formula, space group, system, method, result
Zr8Rh, I4/mmm, -, MACE-MPA-0 (machine-learned potential), lowest optical phonon at the zone centre (negative if imaginary) -40.66 cm⁻¹
CsNaBr2, #129, -, PBEsol, lowest optical phonon at the zone centre (negative if imaginary) 21.72 cm⁻¹
GaAlPSb, #10, -, PET-OMAD-S (machine-learned potential), lowest optical phonon at the zone centre (negative if imaginary) 16.19 cm⁻¹
SnGe10C3, Imm2, -, PET-MAD-S 1.6 (machine-learned potential), lowest optical phonon at the zone centre (negative if imaginary) -625.5 cm⁻¹
LuAu2, #191, uniaxial strain ε = +2.4% along [0001], HSE06, lowest optical phonon at the zone centre (negative if imaginary) 44.58 cm⁻¹
delafossite CuInO2, R-3m, -0.5% uniaxial strain along [1-100], PBEsol, lowest optical phonon at the zone centre (negative if imaginary) 124.7 cm⁻¹
HgAt2, #122, -, PBEsol, lowest optical phonon at the zone centre (negative if imaginary) 17.95 cm⁻¹
ZrSiC2, P-4m2, -, vdW-DF2, lowest optical phonon at the zone centre (negative if imaginary) 232.4 cm⁻¹
Mn4P3, #12, -, PET-OMat-S (machine-learned potential), lowest optical phonon at the zone centre (negative if imaginary) 97.07 cm⁻¹
Ba2LuGaAu2Te6, #12, -, PBEsol, lowest optical phonon at the zone centre (negative if imaginary) 30.32 cm⁻¹
NaBrF2, #166, -, PBEsol, lowest optical phonon at the zone centre (negative if imaginary) 133.9 cm⁻¹; mean electronic relative permittivity 2.443; long-wavelength refractive index (mean over directions) 1.563
Pb2IrBiO6, #148, -, PBEsol, lowest optical phonon at the zone centre (negative if imaginary) 82.16 cm⁻¹
CoPtNiSi3, #25, -, PBEsol, lowest optical phonon at the zone centre (negative if imaginary) 91.85 cm⁻¹
Ge3SiC2, #44, -, PET-OMAD-S (machine-learned potential), lowest optical phonon at the zone centre (negative if imaginary) -611.0 cm⁻¹
Rb6OSe2, P-3m1, -, MACE-MPA-0 (machine-learned potential), lowest optical phonon at the zone centre (negative if imaginary) -33.75 cm⁻¹
Hf2CrMoN2, Amm2, -, PET-OMat-S (machine-learned potential), lowest optical phonon at the zone centre (negative if imaginary) 88.72 cm⁻¹